First-principles data

Task: estimate the MS2 result for ordered Sn0.125Si0.875 (space group P-43m, No. 215) (+1% biaxial strain parallel to (001)).
Answer: strain energy 2.165 meV/atom and half-trace of the in-plane stress tensor (compression negative) 1.608 GPa